First-principles data

monoclinic AgAl3 [C2/c] / r2SCAN / mean distance d_avg of the 12 nearest atoms from the Ag site: 2.859 Å
monoclinic Ag2Al5 [C2/m] / r2SCAN / mean distance d_avg of the 12 nearest atoms from the Ag site: 2.861 Å
monoclinic PtAg3 [C2/m] / r2SCAN / mean distance d_avg of the 12 nearest atoms from the Ag site: 2.867 Å